Computed values

[HSE06 on r²SCAN geometries] amorphous InGaZnO_x (In/Ga/Zn molar ratio 1/1/2), In atom (neighbours O at 2.07, 2.14, 2.18, 2.22, 2.31 and 2.32 Å; nearest metal Zn at 2.99 Å; 4.77 Å from the defect) at an O vacancy holding one H (charge 0; as H on metal; the missing O was bonded to 2 In and 2 Zn; nearest metals In at 1.9 Å, Zn at 2.0 Å, Zn at 2.2 Å, In at 2.7 Å and Zn at 3.5 Å) (remark: a learned potential made the glass; this form is never the stable one in HSE06): s-projected atomic spin population (PAW sphere) = 0.002 electrons, p-orbital spin population in the atom's PAW sphere = 0.000 electrons, atomic d spin population ρd within the PAW radius = 0.000 electrons
[r²SCAN+rVV10] amorphous SiO₂ with a surface OH density of 4.1 nm⁻², band of the bend of OH bonded to Si (the highest in wavenumber of 3 such; one mode per cell) at the reacting site after the step O-H* + Hf(NEtMe)4 → O-Hf(NEtMe)3* + HNEtMe, 1.5 nm² surface cell (remark: such values missed their lab check in r2SCAN+rVV10; one small patch, and a learned potential made the glass; the product may have lower forms): harmonic wavenumber = 1253 cm-1
[RPBE-D3//r²SCAN+rVV10] CF₂ adsorbed on amorphous HfO₂ (F: 6.7 nm⁻²), molecular adsorption, coverage 0.84 nm⁻² (remark: not checked against measurements; one small patch, and a learned potential made the glass; the surface is metastable, as it has a lower form; at best metastable, as a reacted form is lower in r2SCAN+rVV10; a bond of the surface opens): adsorption energy (negative if bound) = -0.98 eV
[HSE06 ΔSCF on r²SCAN+rVV10 geometries] bare a-InGaZnO₄, C atom (bonded to 3 H and Zn, and to Zn of the surface) of intact adsorbed ZnMe2, θ = 0.86 nm⁻² (remark: not checked against measurements; one small patch, and a learned potential made the glass; at best metastable, as a reacted form is lower): core-level C 1s binding-energy shift (relative to C bonded to 3 H and Zn in gaseous ZnMe2) = 0.78 eV
[RPBE//rev-vdW-DF2] *C₂H₄ → *CH₂CH + *H on the N/Ti-terminated TiN(100) facet (remark: the reactant is unbound in this method, so this means little): reaction barrier measured from the adsorbed reactant = 1.39 eV
[r²SCAN+SOC + Boltzmann transport with a constant mean free path] LaTe3 (Cmcm), r2SCAN structure, axes a < c < b (remark: the same calculation in r2SCAN missed its lab check; without dispersion, so weakly bound layers or chains may lie too far apart; may not be converged; so anisotropic that a polycrystal's value can lie far from the mean; numerically unsure, as it hardly conducts in one direction): weak-field ordinary Hall coefficient at 295 K with the magnetic field along the a axis = -10.9 ×10⁻¹⁰ m³/C, weak-field ordinary Hall coefficient at 295 K with the magnetic field along the b axis = 0.024 ×10⁻¹⁰ m³/C, ordinary part of the weak-field Hall coefficient at 295 K for H//c (RH < 0 if electron-like) = -11.5 ×10⁻¹⁰ m³/C, ordinary Hall effect (OHE) coefficient averaged over orientations at 295 K (weak field, negative for electrons) = -7.46 ×10⁻¹⁰ m³/C
[r²SCAN+rVV10 with HSE06 band edges] α-GeSe, substitutional Mg on the Ge site (remark: a charge may not be stable; a further charge may be stable): lowest charge state that is stable = -2 e
[DD-PBE0] N on O's site in amorphous In-Ga-Zn oxide (In:Ga:Zn = 1:1:4), at an O site originally bonded to Ga at 1.83 Å, Zn at 1.98 Å, In at 2.05 Å (remark: a learned potential made the glass; not checked against measurements, and a related check on crystals missed; one site in one model): (-/+) level's depth below the conduction band minimum = 0.90 eV, (-/+) level relative to the valence band maximum = 2.27 eV
[r²SCAN+rVV10] polar o-phase (Pca21) Hf₀.₂₅Zr₀.₇₅O₂ containing uncompensated O vacancies at a site concentration of 3.12%, zero stress, single Zr₂₄Hf₈O₆₂ SQS, single domain, axis 1 ∥ long axis, axis 3 ∥ P (fluorite reference) (remark: not checked against measurements): C44 = 89 GPa, C55 = 92 GPa, C66 = 130 GPa
[HISS] an O vacancy near the interface of amorphous HfO2 on amorphous Al2O3, 0.1 Å into the amorphous Al2O3 from interface 1, total charge +2, reaction: H in the O vacancy + H on a nearby anion → the vacancy + H2 (remark: one path at one site in one model; not checked against measurements): ΔE‡ (forward) = 0.52 eV, activation energy for the reverse reaction, Ea,r = 1.43 eV, energy change of the reaction (products minus reactants) = -0.91 eV
[r²SCAN+rVV10] As substituting for S in free-standing monolayer GaS: most stable charge state for EF at midgap = -1 e
[r²SCAN molecular dynamics] bare W(100) surface, one impact of a neutral 15 eV He atom, normal incidence, impact parameters 1.41 and 1.74 Å to two top-layer W atoms, slab at 0 K, depth measured from the topmost host atom, positive inward (remark: one trajectory, not a mean): projectile–nearest-atom separation at 17.5 fs = 1.17 Å, projectile–nearest-atom separation at 18.6 fs = 1.23 Å, projectile–nearest-atom separation at 25.7 fs = 1.54 Å, projectile–nearest-atom separation at 31.4 fs = 2.32 Å, projectile–nearest-atom separation at 34 fs = 2.83 Å, projectile–nearest-atom separation at 39.2 fs = 3.97 Å
[HSE06 on r²SCAN geometries] indium zinc oxide (amorphous, 1 In per 3 Zn), Zn atom (with a share of the trapped electrons; neighbours O at 1.97, 1.99 and 2.14 Å; nearest metal Zn at 2.54 Å; 1.82 Å from the defect) at an O vacancy (charge 0; the missing O was bonded to 1 In and 3 Zn; nearest metals Zn at 1.4 Å, Zn at 1.8 Å, In at 2.0 Å, Zn at 2.5 Å and Zn at 3.1 Å) (remark: such values missed their lab check; a learned potential made the glass; the structure isn't a minimum in HSE06): ⁶⁷Zn quadrupolar coupling constant C_Q = 16.9 MHz, electric-field-gradient (EFG) asymmetry η = 0.46
[r²SCAN+rVV10] wurtzite AlN:Mg,Hf (12.5 cation% Mg, 12.5 cation% Hf, dopants filling adjacent basal cation planes sequentially), Al₃₆Mg₆Hf₆N₄₈ cell at its equilibrium lattice parameters: mean Z* of Mg normal to the c axis = 1.92 e, average Born effective charge of Mg, ∥ c = 1.69 e, mean Z* of Al normal to the c axis = 2.55 e, average Born effective charge of Al, ∥ c = 2.81 e, mean Z* of Hf normal to the c axis = 3.61 e, average Born effective charge of Hf, ∥ c = 3.23 e
[ωB97M-V//ωB97X-D3(BJ)] the gas-phase dissociative ionization e⁻ + WF2(NH2) → WF2⁺ + NH2 + 2 e⁻ (remark: not checked against measurements; a ground state's spin is unsure): Eth (thermochemical, 0 K) = 12.48 eV
[harmonic transition-state theory on optB88-vdW//rev-vdW-DF2] elementary step *CH₃CH₂CH₂CH₂ → *CH₃CH₂CH₂CH + *H on the Ni/Si-terminated (010) facet of NiSi in the cell setting with b < a < c (remark: the same calculation in rev-vdW-DF2 missed its lab check on barriers): log10 of the rate constant of the forward reaction in s⁻¹ at 200 °C = -0.4, log10 of the rate constant of the forward reaction in s⁻¹ at 300 °C = 2.0, log10 of the rate constant of the forward reaction in s⁻¹ at 400 °C = 3.7, log10 of the reverse rate constant in s⁻¹ at 300 °C, per site at unit coverages = 0.9
[r²SCAN+rVV10] (001)-oriented polar orthorhombic Hf₀.₅Zr₀.₅O₂ (space group Pca2_1) between short-circuited (110)-oriented molybdenum electrodes, 8 cation planes thick, ordered alloy, bcc Mo strained to fit the film, abrupt single-domain model, polarization counted from cubic fluorite, polarized from bottom to top, with one O vacancy between cation planes 1 and 2 from the bottom, on a site that is fourfold in the bulk, one per 79 Å², neutral cell, planes counted from the interface that the polarization points away from (remark: not checked against measurements; the defect is spread over several sites): N(EF) in cation plane 7 = 0.0087 per eV per cation, N(EF) in cation plane 8 = 0.17 per eV per cation
[a mean-field microkinetic model on r²SCAN+rVV10//rev-vdW-DF2 (worse than guessing on published processes)] thermal ALD of NiAl on Al/Ni-terminated NiAl(110) from Ni(iPr-dad)2, then Al(C2H5)3, doses: 10 Pa for 2 s then 100 Pa for 10 s, with 5 s purges, iPr-dad: 1,4-diisopropyl-1,4-diazabutadiene (remark: this model missed its lab check; the model has no sink for the precursor's carbon, so any that stays limits growth; no growth of NiAl, with solid C favoured; that may be false, as this functional puts deposition too far uphill): net Al GPC at 100 °C = 0.00 atoms/nm², net Ni GPC at 100 °C = 0.00 atoms/nm², net Al GPC at 200 °C = 0.00 atoms/nm², net Ni GPC at 200 °C = 0.00 atoms/nm²
[ωB97X-D3(BJ)] gaseous GeH2(OMe)⁺, singlet, cation of: dihydrido(methoxo)germanium: zero-point vibrational energy (ZPVE) = 1.577 eV, lowest harmonic wavenumber ν̃_min = 123 cm-1, ω_max (harmonic) = 3206 cm-1
[HSE06 on r²SCAN+rVV10 geometries] Sc_Al at the 180° (213̄0) domain wall in wurtzite AlN, wall: IDB*, kink spacing: 2½ cells, step: motion of these kinks, biaxial strain normal to polar axis: +2%, defect charge: 0, wall area per defect: 82 Å² (remark: not checked against measurements): defect–domain-wall binding energy (positive = attractive) = 0.127 eV, abs(ΔE) between the two domains = 0.000 eV
[DFT (r2SCAN)] Ru_Cu substitutional defect at the (101) symmetric [010]-tilt grain boundary in θ-CuAl₂, replacing Cu at the grain-boundary plane, solute density 1/0.92 nm⁻² (remark: not checked against measurements; a lower structure of the clean boundary exists): energy of the segregated solute minus that of the solute on a substitutional site in bulk CuAl₂ = -0.20 eV
[DFT (r2SCAN)] Pt (Fm-3m), in shear on (111) along [-1-12], other stresses relaxed (remark: a lower, probably false magnetic state was set aside): minimum phonon frequency over q-points commensurate with a small supercell at a shear strain of 3.5% (excluding acoustic modes at Γ, imaginary given as negative) = 1.95 THz
[DFT (PBEsol)] LaSi₂ (I4₁/amd, #141), off-center Cl on La's site (remark: not checked against measurements): ΔEf relative to the most stable Cl site (La-rich limit set by E_f = 0 for a native defect) = 2.86 eV, ΔEf relative to the most stable Cl site (Si-rich limit set by E_f = 0 for a native defect) = 0.00 eV, formation energy relative to the most stable Cl site, at the midpoint of the chemical potential range = 0.67 eV
[rev-vdW-DF2] 3-atom Cu cluster on bare bixbyite In2O3(111), no reaction with the surface (remark: the same calculation in r2SCAN+rVV10 missed its lab check): energy of the heaped or upright form less the flat-lying form = 0.07 eV
[DFT (r2SCAN)] amorphous InGaZnO_x (In/Ga/Zn molar ratio 10/1/1), O atom (bonded to 3 In; 3.89 Å from the defect) at interstitial H (charge -1; as a hydroxyl; nearest metals Zn at 2.5 Å, In at 2.6 Å, In at 2.7 Å, In at 3.4 Å and In at 3.6 Å) (remark: such values missed their lab check; a learned potential made the glass; it may ionize in a larger cell; metals trap two of the electrons, and in HSE06 such forms are almost never as stable as charge +1; includes a lasting rearrangement of the glass): ¹⁷O C_Q = 5.46 MHz, electric-field-gradient (EFG) asymmetry η = 0.43
[rev-vdW-DF2] SiHN(C(CH₃)(NCH₃))(CH₃) on Ru(101̄1) (remark: some starts fell apart, so it may be short-lived): net Bader charge of the adsorbate = -0.14 e, adsorbate-induced work function change, one adsorbate per 0.93 nm² = -1.12 eV, upper end of the adsorbate's harmonic vibrational spectrum = 3032 cm-1
[rev-vdW-DF2] reaction MoCp2Cl2* + B* → MoCp2Cl* + BCl* on Mo(110) (remark: this method missed its lab check; the barrier may be far too high, as the path may not begin at the reactant's lowest pose): ETS − EIS, with the reactants adsorbed separately as the initial state = 1.60 eV
[r²SCAN+rVV10] polar orthorhombic (Pca21) ZrO2 with Sc on 12.5% of the cation sites and compensating vacancies on 3.12% of the O sites, stress-free, one quasi-random Zr28Sc4O62 cell (remark: the polar phase is strongly distorted): effective coordination number of scandium = 6.2, average length of bonds to Sc = 2.136 Å, effective coordination number of zirconium = 6.6, average length of bonds to Zr = 2.139 Å, effective coordination number of oxygen = 3.4, average length of bonds to O = 2.140 Å
[ωB97X-D3(BJ)] gaseous MoF6⁻, doublet, anion of: molybdenum hexafluoride: shortest centre–ligand Mo–F bond distance = 1.850 Å, longest Mo–F distance from the central atom to a ligand = 1.901 Å, smallest F–Mo–F bond angle = 90 deg, largest F–Mo–F bond angle = 180 deg
[DFT (r2SCAN)] zinc-blende ZnSe, substitutional Si on the Zn site: Bader charge on Si for defect charge state q = +2 = 2.14 e, Bader charge on Si for defect charge state q = +1 = 1.17 e, Bader charge on Si for defect charge state q = 0 = 0.82 e
[r²SCAN+rVV10] ferroelectric orthorhombic phase of HfO₂ with 6.25% Ce on cation sites, the dopants filling neighbouring cation layers perpendicular to [010] one after another, stress-free Hf₃₀Ce₂O₆₄ supercell, uniform ferroelectric switching through the tetragonal phase (remark: this method missed its lab check; real films switch at far lower fields): intrinsic switching field from the maximum slope of the energy path, forward = 17.8 MV/cm, backward intrinsic coercive field (maximum-slope estimate from the switching path) = 17.8 MV/cm
[DFT (PBEsol)] clean Si0.75Ge0.25(001)-2×1, band of the bend of SiH bonded to Ge and two Si (2 modes per cell) at the reacting site after the step Si2H6(g) → Si2H5* + H* (at the two atoms of one dimer (bare Si and bare Si)), 2.4 nm² cell (remark: the product may have lower forms): harmonic vibrational frequency (intensity-weighted average) = 579 cm-1